Computed values

a free-standing TiO$_2$(110) thin film (rutile, P42/mnm, 4 cation layers) (at -2% biaxial strain, bare) was studied in LDA on r²SCAN+rVV10 geometries (remark: not checked against measurements), where its surface energy σ (mean of both faces, relative to the equally strained crystal) equals 0.72 J/m^2 and its absolute electrostatic potential energy difference between the vacuum regions on either side of the slab equals 0.00 eV. an unsupported 5-cation-layer ZrO$_2$ (211) slab cleaved from the antipolar Pbca phase (indexed on a 10.1 × 5.3 × 5.1 Å cell, with 4 H2O taken up on each face per 91 Å² cell) was studied in PBEsol on r²SCAN+rVV10 geometries (remark: the same calculation in r2SCAN+rVV10 missed its lab check), where its surface energy σ (mean of both faces, relative to the crystal and free H2O at 0 K) equals 0.27 J/m^2 and its average adsorption energy E$_{ads}$ per H$_2$O molecule, referenced to the clean slab (negative if favourable) equals -1.317 eV. a free-standing (111) film of 8 cation layers cut from polar orthorhombic (Pca21) Hf0.5Zr0.5O2 (polar axis c, Hf and Zr in alternate planes, with 1 × (F⁻ added on the positive face and O replaced by F on the negative face) per 45 Å² cell) was studied in r²SCAN on r²SCAN+rVV10 geometries (remark: not checked against measurements), where its surface energy σ (mean of both faces, relative to the crystal and free HF and H2O at 0 K) equals 0.83 J/m^2, its E − E$_{ref}$ (ref.: bulk monoclinic P21/c with isolated HF and H$_2$O at 0 K) equals 201.7 meV per cation, its ΔE$_{bulk}$ of the parent phase relative to the m-phase (P21/c) equals 54.6 meV per cation, its energy change relative to the clean slab per surface charge pair added, with HF uptake and H$_2$O release (negative if favourable) equals -3.791 eV and its E$_{vac}$(P+ face) − E$_{vac}$(P− face) equals 0.71 eV. an isolated slab with 16 metal-atom layers built from bulk P21/c HfO$_2$ in the (011) orientation (bare) was studied in one-shot HSE06 on r²SCAN+rVV10 orbitals and geometries (remark: not checked against measurements), where its surface energy σ (mean of both faces) equals 1.62 J/m^2 and its energy difference E − E$_m$ (m: bulk monoclinic P21/c phase) equals 235.0 meV per cation. The (221) surface of NiSi2 (Fm-3m) (outer planes as cut: Si2/Ni/Si2/Ni at depths of 0.0/0.5/0.9/1.4 Å) was studied in r²SCAN+rVV10//rev-vdW-DF2 (remark: not checked against measurements), where its surface energy σ (at mid-range chemical potentials) equals 1.67 J/m^2.